Computed values

MgSnSeO6 (P312)
functional: DFT (LDA)
bulk modulus B0: 135 GPa

Ba2AlSi (Amm2)
functional: SevenNet-0 (machine-learned potential)
bulk modulus B0: 22 GPa

Y3In2Ag (P-3m1)
functional: DFT (PBEsol)
bulk modulus B0: 68 GPa

Bi2P2Te4I3Br (Cm)
functional: rVV10
bulk modulus B0: 23 GPa

NiRu3Co4 (C222)
functional: DFT (PBEsol)
bulk modulus B0: 273 GPa

In5GaNP4As (R3)
functional: DFT (PBEsol)
bulk modulus B0: 74 GPa

CuAuAg4 (C2/m)
functional: DFT (LDA)
bulk modulus B0: 152 GPa

SiTe2 (I-42d)
functional: DFT (PBEsol)
bulk modulus B0: 17 GPa

Sc2IrNi3 (R-3m)
functional: PET-OMat-S (machine-learned potential)
bulk modulus B0: 156 GPa

La2CoAg3Si4 (C222)
functional: DFT (PBEsol)
remark: not the ground state
bulk modulus B0: 113 GPa

GaAl4As2P3 (I-4m2)
functional: PET-OMAD-S (machine-learned potential)
bulk modulus B0: 76 GPa

ZrTiGeS6 (P3m1)
functional: HSE06+D3(BJ)
bulk modulus B0: 48 GPa